Computed values

According to BEEF-vdW, neutral antisite Mg on the Cd sublattice in orthorhombic Zn2CdMgO4 (Cmmm) (pure-element reservoirs, 32-atom supercell) (remark: doubtful: it includes the strain energy of another functional's geometry) has a defect formation enthalpy ΔHf of -4.1 eV.
At the HSE level, neutral antisite Hg on the S sublattice (next to 4 Zn) in monoclinic Zn5HgS3Se3 (Pm) (pure-element reservoirs, 24-atom supercell) (remark: doubtful: it includes the strain energy of another functional's geometry) shows a defect formation enthalpy ΔHf of 4.7 eV.